{"compound": "K(110) deposited on Ti2N(111)", "method": "r2SCAN+rVV10", "work of separation [J/m²]": 0.77, "work of adhesion (at most twice the metal's surface energy) [J/m²]": 0.26, "contact angle [degrees]": 0, "spacing [Å]": 2.91}
{"compound": "cubic BP(110) with a cubic TiW(110) [bcc (110)] overlayer", "method": "r2SCAN+rVV10", "remark": "this method failed a lab check: work of separation", "work of separation [J/m²]": 4.55}
{"compound": "Fm-3m InTe(110) on R-3m Sr2NI(10-14)", "method": "r2SCAN+rVV10", "remark": "this method failed a lab check: work of separation", "work of separation [J/m²]": 0.64}
{"compound": "cubic BeTe(110) with a tetragonal AlGaAs2(100) [zincblende (110)] overlayer", "method": "r2SCAN+rVV10", "work of separation [J/m²]": 1.54, "shortest distance across [Å]": 2.22, "interface dipole [eV]": 0.08}
{"compound": "trigonal BaMg2P2(0001) with a rhombohedral SrCN2(01-12) overlayer", "method": "r2SCAN+rVV10", "work of separation [J/m²]": 0.93, "shortest distance across [Å]": 2.12, "interface dipole [eV]": -1.33}
{"compound": "rhombohedral CaGa2As2(11-20) with a tetragonal Cs2HgO2(001) overlayer", "method": "r2SCAN+rVV10", "work of separation [J/m²]": 0.39, "shortest distance across [Å]": 2.09, "interface dipole [eV]": -1.79}
{"compound": "tetragonal Ca4As2O(001) with an orthorhombic CaBr2(010) overlayer", "method": "r2SCAN+rVV10", "work of separation [J/m²]": 0.26, "shortest distance across [Å]": 3.06, "interface dipole [eV]": 1.03}
{"compound": "trigonal HfSe2(0001) with a monoclinic Y2GeO5(20-1) overlayer", "method": "r2SCAN+rVV10", "work of separation [J/m²]": 0.55, "shortest distance across [Å]": 1.97, "interface dipole [eV]": -1.08}
{"compound": "Sn(100) deposited on polar orthorhombic hafnia-structured HfO2(210)", "method": "r2SCAN+rVV10", "remark": "this method failed a lab check: a work of adhesion's change between two substrates", "work of separation [J/m²]": 0.75, "work of adhesion (at most twice the metal's surface energy) [J/m²]": 0.75, "contact angle [degrees]": 75}
{"compound": "cubic BeS(100) with a tetragonal HfSiS(001) overlayer", "method": "r2SCAN+rVV10", "remark": "this method failed a lab check: work of separation", "work of separation [J/m²]": 0.78}
{"compound": "P4/nmm PrOBr(001) on P4/nmm NdSF(001)", "method": "r2SCAN+rVV10", "work of separation [J/m²]": 0.62, "shortest distance across [Å]": 3.19, "interface dipole [eV]": -0.42}
{"compound": "hexagonal RhTe(10-10) with a tetragonal TiAl3(001) overlayer", "method": "r2SCAN+rVV10", "work of separation [J/m²]": 2.99, "shortest distance across [Å]": 2.54, "contact potential [eV]": -0.55}